Calculations on a film of a-Lu2Si2O7 on 4H-SiC with r2SCAN with hybrid band edges (remark: a learned potential made the glass) yield a valence band offset (VBO, barrier for holes) of 2.694 eV.
With r2SCAN+rVV10 with HSE06 band edges, we obtain for SrHfO3(010) with a BaCu2O2(001) overlayer a valence band offset Ev(BaCu2O2) − Ev(SrHfO3) of 1.69 eV and a conduction band offset Ec(BaCu2O2) − Ec(SrHfO3) of -1.47 eV.
With r2SCAN+rVV10, we obtain for I-42d ZnSnP2(110) on I-42d ZnGeAs2(110) a work of separation per unit interface area of 1.83 J/m^2, a minimum distance across the interface of 2.34 Å and an interfacial dipole shift of 0.01 eV.
Calculations on V(110)/BaNiF6(11-20) with r2SCAN+rVV10 (remark: this method failed a lab check: work of separation) yield a work of separation per unit area of 4.33 J/m^2.
Calculations on the crystalline Ru3Al/a-ZrO2 interface, with 4.5 O/nm² at the interface with DFT-r2SCAN (remark: a learned potential made the glass; this method failed its lab check) yield an effective work function (EWF) of 4.599 eV.
Calculations on AgGaSe2(110) with a KNdTe2(10-14) overlayer with r2SCAN+rVV10 with HSE06 band edges (remark: 4f levels left out) yield a valence band offset Ev(KNdTe2) − Ev(AgGaSe2) of 0.56 eV and a conduction band offset Ec(KNdTe2) − Ec(AgGaSe2) of 0.76 eV.
Calculations on AgInS2(110) with an InGaP2(100) [zincblende (110)] overlayer with r2SCAN+rVV10 (remark: not checked against measurements) yield a valence band offset Ev(InGaP2) − Ev(AgInS2) of 0.30 eV and a conduction band offset Ec(InGaP2) − Ec(AgInS2) of 0.90 eV.
Calculations on Cu(111)/PdS(110) with r2SCAN+rVV10 (remark: this method failed a lab check: work of separation) yield a work of separation per unit area of 1.65 J/m^2.
Calculations on FeAl6(111)/La2O2S(0001) with r2SCAN+rVV10 yield a minimum interfacial distance of 1.81 Å and an interface dipole potential step ΔV of 1.94 eV.
Calculations on IrSi(001)/Si(111) interface with Al substituted for Si (areal density 1.3 × 10¹⁴ cm⁻²) with DFT-HSE06 (remark: another sort of site lies lower; an idealized interface; the same calculation in r2SCAN failed its lab check) yield a Schottky barrier height for electrons, φBn of 0.68 eV and a ΦBp of 0.47 eV.
With r2SCAN+rVV10, we obtain for Pt(111)/AlInN2(010) [wurtzite (10-10)] a minimum interfacial distance of 2.10 Å and an interface dipole potential step ΔV of 1.25 eV.
Calculations on Fm-3m ZrB12(100) on I41/amd TiO2(112) with r2SCAN+rVV10 (remark: this method failed a lab check: work of separation) yield a work of separation per unit area of 1.65 J/m^2.
Calculations on amorphous Al0.9Mg0.1O1.45 on SiGe with r2SCAN with hybrid band edges (remark: a learned potential made the glass; this method failed its lab check) yield a conduction band offset (CBO, Al0.9Mg0.1O1.45 relative to SiGe) of 1.833 eV and a valence band offset (VBO, barrier for holes) of 4.37 eV.
With r2SCAN with HSE06 band edges, we obtain for AlGaN2(0001) covered by PtZn (remark: this method failed its lab check) an n-SBH of 1.92 eV and a p-SBH of 2.27 eV.
With r2SCAN+rVV10, we obtain for Ca(001) on Pt2Si(100) (ThH2 structure) a film–substrate separation of 1.89 Å.
Calculations on 4H-SiC(000-1) covered by Nb3Te with r2SCAN with HSE06 band edges (remark: this method failed its lab check) yield an n-SBH of 1.11 eV and a p-SBH of 2.03 eV.